Calculated properties

Q: What does transition-state theory on rev-vdW-DF2//r2SCAN+rVV10 (no better than guessing on published processes) give for the initial uptake of HfI4 after the inhibitor 3-hexyne (100 Pa; a layer with a one-molecule gap in each cell wherever it stays) on clean tungsten (110) versus OH-terminated amorphous SiO2 (4.1 OH/nm²) (partial pressure of the precursor: 10 Pa) (remark: this method missed its lab check on sticking probabilities; first steps on ideal surfaces, not a film's selectivity; one patch of a glass that a learned potential made; the limits are for a further step that takes 1 s or no time; the reference surface relaxed to a lower form; the slab has a lower form; this approach missed its lab check on selectivity; uptake on W(110) may be too high)?
A: The lower bound on the base-10 logarithm of the uptake rate on W(110) relative to SiO2 at 350 °C is -1.3 and the upper limit of log10 of the uptake rate on W(110) over that on SiO2 at 350 °C is 0.2.